Computed values

Within r²SCAN, BaSr2AlO4F (space group I4/mcm) (-0.8% biaxial strain in the (110) plane) is found to have a hole mass (harmonic mean over directions) of 1.877 m_e, an energy relative to the unstrained cell of 1.252 meV/atom and a mean in-plane stress, positive in tension of -1.714 GPa.

Within rev-vdW-DF2, orthorhombic Cl2O2Se (space group Fdd2, No. 43) (P = 2 GPa) (remark: doubtful) is found to have a hole mass (harmonic mean over directions) of 2.762 m_e.

orthorhombic GaS (space group Cmcm, No. 63) was studied in rev-vdW-DF2, where its hole mass (harmonic mean over directions) equals 0.392 m_e.

C12H10Cl2HgN2O4 (space group P-1) (at 0.5 GPa) was studied in HSE06+D3 (remark: doubtful), where its hole mass (harmonic mean over directions) equals 1.952 m_e.

cubic Kr (space group Im-3m, No. 229) (P = 2 GPa) was studied in TASK (remark: doubtful), where its hole mass (harmonic mean over directions) equals 1.795 m_e.

Within r2SCAN+D4, orthorhombic C8O4Se2 (space group Pnnm, No. 58) is found to have a hole mass (harmonic mean over directions) of 1.048 m_e.

Within DFT-LDA, monoclinic Sb3ScSe4Te2 (space group Cm, No. 8) (uniaxially strained by -1% along [010]) is found to have a hole mass (harmonic mean over directions) of 0.595 m_e.

Rb2Li4UO6 (space group P-3m1) was studied in r2SCAN+D3(BJ)-ATM, where its hole mass (harmonic mean over directions) equals 1.837 m_e.

orthorhombic HfO4Si (space group Cmmm, No. 65) (biaxial ε∥ = +2.4%, (010) plane) was studied in r²SCAN, where its hole mass (harmonic mean over directions) equals 1.641 m_e and its mean in-plane stress, positive in tension equals 17.42 GPa.

tetragonal ordered Mg0.5Zn0.5O (space group I-42d, No. 122) (biaxial ε∥ = -0.75%, (001) plane) was studied in LAK (remark: doubtful), where its hole mass (harmonic mean over directions) equals 1.068 m_e.

monoclinic ClMgSbTe2 (space group C2/m, No. 12) was studied in DFT-LDA, where its hole mass (harmonic mean over directions) equals 0.460 m_e.

Within GFN1-xTB (tight binding), trigonal SSeW (space group P3m1, No. 156) (biaxial ε∥ = +0.75%, (0001) plane) (remark: doubtful: it relaxed to a cell whose proportions differ from the given one's by over 8%) is found to have a hole mass (harmonic mean over directions) of 0.748 m_e, an energy relative to the unstrained cell of 1.396 meV/atom and a mean in-plane stress, positive in tension of 1.641 GPa.

Within GGA-PBEsol, trigonal Pt3Si3Ti2Zr (space group P3m1, No. 156) is found to have a hole mass (harmonic mean over directions) of 0.674 m_e.

Within r2SCAN+D4, monoclinic C22H18B2 (space group P2_1/c, No. 14) (P = 8 GPa) (remark: doubtful) is found to have a hole mass (harmonic mean over directions) of 2.003 m_e.

hexagonal Al4C4Si (P = 4.5 GPa) was studied in r2SCAN-L, where its hole mass (harmonic mean over directions) equals 1.131 m_e.

Within GGA-PBEsol, cubic La2Se7Zr2 (space group Fd-3m, No. 227) is found to have a hole mass (harmonic mean over directions) of 0.218 m_e.